Computed values

According to r²SCAN, Al12Ni7Mg2 in P-6, #174 has an avg. Bader vol. (Mg) of 5.9 Å^3, an avg. Bader vol. (Ni) of 25.4 Å^3 and an avg. Bader vol. (Al) of 8.2 Å^3. At the r²SCAN level, Bi2InPd9 in P4/mmm, #123 shows an avg. Bader vol. (Pd) of 16.6 Å^3, an avg. Bader vol. (In) of 14.9 Å^3 and an avg. Bader vol. (Bi) of 18.6 Å^3. At the r²SCAN level, Au3Pd4Zr2 in C2/m, #12 shows an avg. Bader vol. (Zr) of 12.7 Å^3, an avg. Bader vol. (Pd) of 17.1 Å^3 and an avg. Bader vol. (Au) of 19.3 Å^3. At the r²SCAN level, AlPdBa in Pbcm, #57 shows an avg. Bader vol. (Ba) of 29.1 Å^3, an avg. Bader vol. (Pd) of 30.3 Å^3 and an avg. Bader vol. (Al) of 15.9 Å^3.